Simulation summary

monoclinic PbLaAlS4 (#11), lattice parameters set to BaLaAlS4 values by GGA-PBEsol -> calculated smallest direct gap 2.107 eV
monoclinic C4Br2F6Te (#15), under 3 GPa pressure by HSE06+D3 -> calculated smallest direct gap 3.376 eV
trigonal CdSnCl6 (#149) by N12-SX -> calculated smallest direct gap 2.920 eV
trigonal SrCaAg2AsP (#164), (0001)-plane biaxial strain: -1.5% by HSE -> calculated smallest direct gap 0.657 eV, energy relative to the unstrained cell 5.969 meV/atom, mean in-plane stress, positive in tension -2.821 GPa
chalcopyrite copper indium ditelluride, (001)-plane biaxial strain: +2% by PBEsol+D3(BJ) (remark: doubtful: the gap is so narrow that the bands may be crossed or inverted) -> calculated smallest direct gap 0.035 eV; vs experiment: unstrained CuInTe2 (chalcopyrite, I-42d): band gap = 0.95 eV (298 K)
tetragonal Pb4SnS3Se2 (#139), (110) biaxial strain, ε∥ = +3.6%, ε⊥ = 0 by LAK -> calculated smallest direct gap 0.810 eV
tetragonal Ba2OsN2 (#139) by ωB97X -> calculated smallest direct gap 5.141 eV
monoclinic ScB3N4 (#8) by HSE -> calculated smallest direct gap 2.436 eV
tetragonal CaAg2SnS4 (#121) by GW (G0W0@r2SCAN) -> calculated smallest direct gap 2.199 eV
CsKTeSe (P3m1), +2.4% uniaxial strain along [11-20], other dimensions held by PBEsol0 -> calculated smallest direct gap 2.381 eV
monoclinic SnBiSbTe4 (#11), lattice parameters set to GeBiSbTe4 values by r2SCANh -> calculated smallest direct gap 0.762 eV
ZrTeSe4 (C2/m), +3% biaxial strain in the (100) plane by HSE06+D3 -> calculated smallest direct gap 0.936 eV, hole mass (harmonic mean over directions) 0.197 m_e, energy relative to the unstrained cell 17.01 meV/atom, mean in-plane stress, positive in tension 3.248 GPa